First-principles data

- methyl-functionalized amorphous SiO2 (model of SiOCH) with 2.8 Si-CH3/nm² and 1.4 OH/nm², 3-hexyne adsorbed, 1.45 nm² surface unit cell, gas-phase pressure of 10 Pa: transition-state theory on rev-vdW-DF2//r²SCAN+rVV10 (remark: not checked against measurements; one patch of a glass that a learned potential made; the slab may have a lower form) log10 of the equilibrium fractional coverage by the intact molecule at 250 °C, ignoring reactions -6.3
- dissociation of adsorbed CCCHO into adsorbed CCCO and H on Rh(211): harmonic transition-state theory on r²SCAN+rVV10//rev-vdW-DF2 (remark: the same calculation in rev-vdW-DF2 missed its lab check on barriers; the slab's lower magnetic state isn't used) log10(k_1/s⁻¹), forward step, T = 200 °C 9.4, log10(k_1/s⁻¹), forward step, T = 300 °C 10.1, log10(k_1/s⁻¹), forward step, T = 400 °C 10.6, lg(k_rev/s⁻¹) at 300 °C, site-normalised, unit coverages 4.8
- Ir in Fm-3m, free-standing (110) slab, 0.68 nm thick,, slab of 5 atomic layers, ordered N adlayer (9.5 atoms/nm²) on the top surface: r2SCAN (remark: the adsorbed layer is unstable against desorbing as molecules) adsorption height of N relative to the highest film atom 0.66 Å, shortest N–Ir adsorbate–substrate distance 1.99 Å
- RuAl (110) surface, bare before adsorption, with 1.0 × 10¹⁴ F atoms/cm² adsorbed, in-plane supercell area: 1.00 nm2: r²SCAN+rVV10 (remark: r2SCAN+rVV10's magnetism here may be an artefact) average Bader charge, before surface modification, on surface Al atoms that receive 1 added F 1.72 e, mean net atomic charge (Bader) after modification, surface Al with 1 added F neighbors 2.10 e, mean Al–Ru back-bond length before modification, for back bonds that stay intact, surface Al bonded to 1 of the added F 2.574 Å, mean bond distance from surface Al carrying 1 added F to its back-bonded Ru neighbours, intact bonds, after modification 2.619 Å
- clean (110) facet of Mo, reaction Et2S → C4H9S* + H* (by C-H scission; Et2S = diethyl sulfide), 1.12 nm² periodic slab model: rev-vdW-DF2//r²SCAN+rVV10 (remark: not checked against measurements) reaction energy before product desorption, relative to the separated reactants, with the surface annealed -2.54 eV
- InGaZnO4 quenched into the amorphous state at 3 K ps⁻¹, O atom (neighbours Ga at 1.88 Å (which has 4 O), Ga at 1.92 Å (3 O), Zn at 1.98 Å (4 O), Zn at 2.19 Å (4 O); 2.12 Å from the defect) at an O vacancy (charge 0; the missing O was bonded to 1 In, 1 Ga and 1 Zn; nearest metals Ga at 1.5 Å, Zn at 1.8 Å, In at 1.8 Å, In at 3.4 Å and Zn at 3.4 Å), broadening of 1 eV, energy axis shifted so the ZnO peak matches experiment: LAK with a full core hole on r²SCAN geometries (remark: not checked against measurements; a learned potential made the glass) O K-edge XAS peak cross-section (1st of 2 peaks) 1.04 Mb, σ_abs at O K-edge peak 2 of 2 0.66 Mb
- the reaction Si(CH3)(OH)* → SiCH3* + OH* on Ru(0001): harmonic transition-state theory on RPBE//rev-vdW-DF2 log10(k_1/s⁻¹), forward step, T = 200 °C 4.8, log10(k_1/s⁻¹), forward step, T = 300 °C 6.3, log10(k_1/s⁻¹), forward step, T = 400 °C 7.3, lg(k_rev/s⁻¹) at 300 °C, site-normalised, unit coverages 8.1
- Ir(CO) + I channel of gas-phase IrI(CO) dissociation: PBE0-D3(BJ)//ωB97X-D3(BJ) (remark: not checked against measurements; a ground state's spin is unsure) bond cleavage energy at 0 K 2.44 eV
- a-HfO2 slab with 6.7 surface OH per nm², reaction HfCl4 → HfCl3* + Cl* at a full inhibitor layer of (dimethylamino)trimethylsilane (bound by SiMe3(NMe2) + H* → SiC3H9* + C2H7N; 2.5 per nm²), less one molecule per cell,, 1.19 nm² surface unit cell, gas-phase pressure of 10 Pa: transition-state theory on ωB97M-V//r²SCAN+rVV10 (remark: not checked against measurements; an unconfirmed saddle; in the adsorbed product the ligand only bridges to the surface; one patch of a glass that a learned potential made; the product can fall back, so it assumes a further step that takes 1 s; with estimated vibrations) log10 of net reaction events per site per second at 150 °C, disregarding competing reactions -2.8, log10 of net reaction events per site per second at 250 °C, disregarding competing reactions -2.1, log10 of net reaction events per site per second at 350 °C, disregarding competing reactions -1.6
- CoSi2(111) slab with one C atom substituted at the Co site 0.7 Å below its Si-terminated surface: rev-vdW-DF2 (remark: this method missed its lab check on pure metals; the thin clean slab is slightly more stable with its upper planes slid) substitution energy with C referenced to gas-phase CH4 minus 2 H2 and Co to ferromagnetic bulk Co 3.92 eV, impurity segregation energy, E(this site) − E(same site type 3.8 Å deep) -0.28 eV
- H-terminated Si(001)-(2×1) with rebonded SB steps, reaction BCl3(g) + H* → BCl2* + HCl(g) (exchange with a surface group; the two bonds swap partners) at a surface Si atom that is rebonded to a step, 4.73 nm² simulation cell: r²SCAN+rVV10 zero-point vibrational energy (ZPVE) correction to the barrier height, measured from the adsorbed state -0.08 eV, zero-point correction to E_TS, with the separated reactants as the zero of energy -0.06 eV, change in the pre-reaction adsorption energy on including ZPE 0.01 eV, ZPE(separated products) − ZPE(separated reactants) -0.05 eV
- TiN (100) surface, bare before adsorption, with 2.8 × 10¹⁴ H atoms/cm² adsorbed, in-plane supercell area: 0.71 nm2: r²SCAN+rVV10 electron work function 4.44 eV, work function change relative to the unmodified surface 1.63 eV